First-principles data

compound	space group	case	theory	remark	density of electronic states g(E) within roughly 0.2 eV on either side of the Fermi level [states/eV per atom]
CoNi2InSb	P-6m2	-	r²SCAN+rVV10	-	0.848
MgCu2In	P63/mmc	(10-10) surface, 11.3 Å film	r²SCAN+D3(BJ)-ATM	doubtful	0.367
TaRh4Al5	P4/mmm	(110) surface plane, 4.2 Å film	r2SCAN	doubtful	0.492
Ti3TaMn2	P4/mmm	(110) surface plane, 8.4 Å film	r2SCAN	-	0.973